orthorhombic Ag2 Ba1 S4 Si1 [I222, orthorhombic]
functional: r2SCAN+rVV10
calculated bandgap: 1.3 eV
experimental value: Ag2 Ba1 S4 Si1 (tetragonal, I-42m): band gap = 2.2 eV

monoclinic Ce1 Ru1 Sn1 [C2/m, monoclinic]
functional: r2SCAN
calculated bandgap: 0.0 eV

half-Heusler LaPtBi
functional: r2SCAN
calculated bandgap: 0.0 eV

orthorhombic In4 S3 [Pnnm, orthorhombic]
functional: G0W0 with spin-orbit coupling
calculated bandgap: 1.3 eV

monoclinic Co2 Cs1 Se6 Ta1 [C2, monoclinic], non-spin-polarized
functional: r2SCAN
calculated bandgap: 0.6 eV

monoclinic Hg2 O4 W1 [C2/c, monoclinic], start: r²SCAN
functional: GW (G0W0@r2SCAN)
calculated bandgap: 3.0 eV

HfS2 [R-3m]
functional: HSE06
calculated bandgap: 1.9 eV
experimental value: HfS2 (phase not stated): band gap = 1.96 eV (single crystal, 298 K, indirect, E perpendicular to c, optical transmission)

cubic Ac1 Cd2 Lu1 [Fm-3m, cubic]
functional: PBE
calculated bandgap: 0.0 eV